Computed values

gamma-Nb₄N₃; PBEsol; net magnetic moment: 0.0 μB/atom
hatchite (TlAgPbAs₂S₅), (2 2 1) slab; r2SCAN; surface energy: 0.2 J/m2
lanthanum scandium gallium oxide La₂ScGaO₆ (P2₁/c), (1 1 2) slab; r2SCAN; ionization energy: 6.2 eV
zirconium tantalum nitride ZrTa₂N (P4/nmm); r2SCAN; formation energy: -1.0 eV/atom
Pt2Ge3 (Pnma), interstitial B; r2SCAN; binding energy of one added B atom: -1.36 eV; volume that one added B atom takes up: 3.0 Å³; change of the cell's net moment with one B atom added: 0.00 μB
zirconium nickel silicide ZrNi₃Si₂ (C2/m); r2SCAN; formation energy: -0.8 eV/atom
cesium nickel oxide Cs₂NiO₂ (I4/mmm); r2SCAN+U; elongation of the equilibrium shape: 1.002; flatness of the equilibrium shape: 1; share of the equilibrium shape on its main form of face: 62 %; mean surface energy of the equilibrium shape: 0.17 J/m²; formation energy of a 5 nm particle: -1.215 eV per atom
ThCr2Si2-type SrCo₂Si₂ (I4/mmm); PBEsol; calculated band gap: 0.0 eV
MnFeGa2 (I4/mmm); r2SCAN; density: 7.73 g/cm³; energy above competing phases: 9 meV/atom; cohesive energy: 3.57 eV/atom; states at Fermi level: 0.51 per eV per atom
spinel CdRh₂O₄; a learned potential, on slabs that it relaxed and DFT didn't; mean surface energy of the equilibrium shape, from slabs that a learned potential relaxed and DFT didn't: 2.08 J/m²; share of the equilibrium shape on its main form of face, from slabs that a learned potential relaxed and DFT didn't: 33 %; flatness of the equilibrium shape, from slabs that a learned potential relaxed and DFT didn't: 1; elongation of the equilibrium shape, from slabs that a learned potential relaxed and DFT didn't: 1; sphericity of the equilibrium shape, from slabs that a learned potential relaxed and DFT didn't: 0.97
strontium gold arsenide Sr₂Au₃As (Fmmm), H at an interstitial site (Hᵢ); r2SCAN; change of the cell's net moment with one H atom added: 0.00 μB
CdAlSbTe(112̄0) surface (R3m); r2SCAN+rVV10; semilocal electron affinity: 3.72 eV; semilocal ionisation energy: 5.20 eV